a-SiO$_2$ with a surface OH coverage of 4.1 per nm², reaction O-H* + Mo(cht)(CO)3 → O-Mo(CO)3(cht·H)* (Mo(cht)(CO)3 = tricarbonyl(cycloheptatriene)molybdenum) at a full inhibitor layer of trimethoxy(propyl)silane (bound by Si(nPr)(OMe)3 + H* → SiC5H13O2* + CH4O; 2.8 per nm²), less one molecule per cell,, in-plane cell area 1.45 nm² by r²SCAN+rVV10 (remark: an unconfirmed saddle; one patch of a glass that a learned potential made; the slab has a lower form) -> q$_{Bader}$ of the reacting O atom at the transition state -1.52 e, q$_{Bader}$ of the reacting H atom at the transition state 0.26 e, q$_{Bader}$ of the reacting Mo atom at the transition state 1.41 e, q$_{Bader}$ of the reacting C atom at the transition state -0.22 e